compound	space group	system	method	remark	formation energy [eV]
Mo4Se7Te	Pm	V_Mo^0 (site 2 of 4), pure-element reservoirs, 24-atom supercell	PET-OMAD-S (machine-learned potential)	doubtful: it includes the strain energy of another functional's geometry	4.32
Ge5Si7	Cm	V_Si^0 (site 6 of 7), silicon-rich, 36 atoms/cell	PBE	doubtful: it includes the strain energy of another functional's geometry	2.54
Cd3Zn3S5Se	P3m1	V_Zn^0 (site 3 of 3), pure-element reservoirs, 36-atom supercell	PBEsol	-	4.00
B2 ruthenium monoaluminide	-	Al_Ru^0, aluminum-rich, 32 atoms/cell	r2SCAN	-	-1.40
In6P3AsSb2	P3m1	V_Sb^0 (site 2 of 2), pure-element reservoirs, 36-atom supercell	PBE	doubtful	1.48
TaSSe	P63mc	H_i^0, pure-element reservoirs, 24-atom supercell	rev-vdW-DF2	doubtful: it includes the strain energy of another functional's geometry	0.63
calcite-type magnesium carbonate	-	V_Mg^0, pure-element reservoirs, 40-atom supercell	PBE+D3(BJ)	doubtful: it includes the strain energy of another functional's geometry	9.32
Mg3NF3	Pm-3m	V_F^0, pure-element reservoirs, 28-atom supercell	SevenNet-l3i5 (machine-learned potential)	-	5.79
Ta3Al5	Pmmm	V_Ta^0 (next to 10 Al and 2 Ta), tantalum-rich, 32 atoms/cell	PBEsol	-	1.05
MoSi3C4	P3m1	V_C^0 (site 1 of 4), pure-element reservoirs, 32-atom supercell	LDA	doubtful: it includes the strain energy of another functional's geometry	0.91
ZrWC	P3m1	V_W^0, pure-element reservoirs, 27-atom supercell	PBEsol	-	3.82
SnGeSi	P3m1	Sn_Si^0 (next to 4 Sn), pure-element reservoirs, 24-atom supercell	TPSS	doubtful: it includes the strain energy of another functional's geometry	0.26
GeSi9	R3m	neutral Ge-on-Si antisite (site 3 of 9), 30-atom cell, Ge-rich	PBEsol	-	0.06
CsGaS2-mC16	C2/c	Cs_i^0, pure-element reservoirs, 32-atom supercell	PBE+D3	doubtful: it includes the strain energy of another functional's geometry	0.92
CdZn2S3	P3m1	V_Cd^0, pure-element reservoirs, 24-atom supercell	r2SCAN	-	3.95
orthorhombic platinum monosilicide	Pnma	Si_i^0, silicon-rich, 32 atoms/cell	PBEsol	-	4.83
monoclinic caustic soda	-	V_O^0, pure-element reservoirs, 24-atom supercell	PBE	doubtful: it includes the strain energy of another functional's geometry	3.52
Na3Cl2Br	P-6m2	Cl_Br^0, pure-element reservoirs, 24-atom supercell	PBE	-	-0.39
Pb2F2ClBr	P4mm	Pb_Br^0, pure-element reservoirs, 24-atom supercell	PBE	doubtful: it includes the strain energy of another functional's geometry	4.71
AuCu3-type ScIn3	Pm-3m	neutral Sc vacancy, 32-atom cell, In-rich	PBEsol	-	0.34
HfZrS4	P2/m	neutral Zr-on-Hf antisite, 24-atom cell, from the pure elements	LDA	doubtful: it includes the strain energy of another functional's geometry	0.08
half-Heusler yttrium platinum bismuth	-	Pt_Bi^0, pure-element reservoirs, 24-atom supercell	MACE-MPA-0+D3(BJ) (machine-learned potential)	-	1.74
Sn3GeO8	Immm	V_O^0 (site 2 of 3), pure-element reservoirs, 24-atom supercell	MACE-MPA-0 (machine-learned potential)	-	4.11
rhombohedral lanthanum gallium oxide	R-3c	V_La^0, pure-element reservoirs, 30-atom supercell	PBEsol	-	12.80
Ge2SSe	-	neutral Se-on-Ge antisite (next to 2 S and 1 Se) in a sheet, 32-atom cell, from the pure elements	PBEsol	doubtful	1.59
Mg14ZnAl	Amm2	V_Mg^0 (site 3 of 7), pure-element reservoirs, 32-atom supercell	PBEsol	doubtful: it includes the strain energy of another functional's geometry	0.88
Y3In2Al2GaN8	Cm	Y_In^0 (site 2 of 2), pure-element reservoirs, 32-atom supercell	PET-OMat-S (machine-learned potential)	-	-3.97
Hf3Ti3C2N4	Cm	V_Hf^0 (next to 3 C and 3 N), pure-element reservoirs, 36-atom supercell	PBEsol	-	5.20
SnMo3S8	P-6m2	S_Mo^0 (site 2 of 2), pure-element reservoirs, 36-atom supercell	MACE-MPA-0 (machine-learned potential)	doubtful: it includes the strain energy of another functional's geometry	5.25
hafnium(IV) silicate	Cmmm	O_i^0, pure-element reservoirs, 24-atom supercell	RPBE	doubtful: it includes the strain energy of another functional's geometry	3.48
CoPt3Ge2Si2	Pm	Co_Si^0 (6-fold site), pure-element reservoirs, 32-atom supercell	SevenNet-l3i5 (machine-learned potential)	-	1.81
Cd3ZnS4	P1	Cd_Zn^0, pure-element reservoirs, 32-atom supercell	LDA	-	0.37